Calculated properties

Task: estimate the transition-state theory on rev-vdW-DF2//r²SCAN+rVV10 result for H2 adsorbed on amorphous TiO2 with 4.1 OH per nm², carrying the product of O-H* + MoOF4 → O-MoOF3* + HF (1.46 nm² cell, gas at 10 Pa) (remark: not checked against measurements; one patch of a glass that a learned potential made; the reference surface relaxed to a lower form).
Answer: lg θeq for molecular adsorption at 250 °C, with no reactions considered -8.6